Simulation summary

rutile ferrous fluoride (space group P4<sub>2</sub>/mnm, tetragonal)
functional: r2SCAN+U
mean free path at which the normalized cumulative κ<sub>ph</sub> reaches 0.5 at 300 K in r²SCAN+U BTE calculations: 15.1 nm
Γ<sub>4ph</sub>/Γ<sub>total</sub> of heat-carrying phonons at 300 K (r2SCAN+U, BTE): 15.1 %

cotunnite-type titania
functional: DD-RSH-CAM
theoretical band gap: 3.55 eV
measured: TiO2 (TiO2(B)): band gap 3.0 eV (n-type)

Hf<sub>6</sub>N<sub>5</sub> (space group C2/m, monoclinic)
functional: r2SCAN
average volume per atom: 12.6 Å³/atom

RbAgSn (space group I4/mmm, tetragonal)
functional: the Boltzmann equation for a metal (r2SCAN, scaled by Ziman's formula, with PBEsol's spin-orbit correction)
r2SCAN Ziman electron-phonon resistivity at 77 K, SOC-corrected where applicable: 7.17 μΩ-cm

La<sub>2</sub>InN (space group Cmcm, orthorhombic), (151) facet
functional: r2SCAN
γ<sub>surf</sub>: 0.84 J/m²

Y<sub>7</sub>Pt<sub>2</sub>Se<sub>2</sub> (space group Imm2, orthorhombic)
functional: Boltzmann equation in r2SCAN+rVV10
remark: without scattering by electrons; metallic, and in good metals electrons carry most of the heat; the lattice part leaves out scattering by electrons, so may be too high
anisotropy factor κ<sub>lat</sub>(max)/κ<sub>lat</sub>(min) at T = 300 K from the BTE with the r2SCAN meta-GGA: 1.76
κ<sub>lat</sub> along the lowest-conductivity axis (T = 300 K, BTE, r²SCAN): 1.04 W/m·K
direction-averaged lattice thermal conductivity κ<sub>L</sub> at 300 K from dispersion-corrected r2SCAN: 1.36 W/m·K

MgMnTiO<sub>4</sub> (space group Imma, orthorhombic)
functional: r2SCAN
ρ: 4.06 g/cc
E<sub>hull</sub> (compound itself excluded from the hull): 70 meV atom⁻¹
E<sub>coh</sub> per atom: 5.80 eV per atom

Ba4SnSb (space group I41/amd)
functional: r2SCAN+rVV10
555 nm reflectivity contrast between light polarizations: 3 points

Cs<sub>3</sub>Nd(PO<sub>4</sub>)<sub>2</sub> (space group P-3m1, trigonal)
functional: HSE06
remark: 4f levels left out
theoretical minimum direct band gap: 6.46 eV
theoretical E<sub>g</sub> (with SOC): 6.35 eV

18R-tin(IV) selenide (space group R-3m, rhombohedral)
functional: HSE06
theoretical band gap: 1.28 eV
measured: SnSe2 (P-3m1): band gap 1.02 eV

YFeSbO<sub>6</sub> (space group C2, monoclinic)
functional: r2SCAN
phonon MFP at 50% of cumulative κ<sub>L</sub> at 300 K from the Boltzmann transport equation with r2SCAN: 34.8 nm
four-phonon scattering fraction for heat-carrying modes at 300 K from the Boltzmann transport equation with r2SCAN: 3.1 %

KNaLaTaO<sub>5</sub> (space group P4/nmm, tetragonal)
functional: r2SCAN
average volume per atom: 15.5 Å³/atom

La5Bi4Se (space group Immm)
functional: r2SCAN
formation energy per atom: -1.49 eV per atom

Ho<sub>6</sub>BeS<sub>5</sub> (space group C2/m, monoclinic)
functional: r2SCAN
average volume per atom: 20.9 Å³/atom

Zr<sub>4</sub>Co<sub>7</sub>Si<sub>6</sub> (space group Im-3m, cubic)
functional: r2SCAN
ρ: 6.89 g/cc
E<sub>hull</sub> (compound itself excluded from the hull): 22 meV atom⁻¹
E<sub>coh</sub> per atom: 5.64 eV per atom
total density of states (TDOS) at E<sub>F</sub>: 0.35 per eV per atom

Zr<sub>3</sub>TaN<sub>2</sub> (space group Cmcm, orthorhombic)
functional: r2SCAN
ρ: 8.70 g/cc
E<sub>hull</sub> (compound itself excluded from the hull): 83 meV atom⁻¹
E<sub>coh</sub> per atom: 7.03 eV per atom
total density of states (TDOS) at E<sub>F</sub>: 0.37 per eV per atom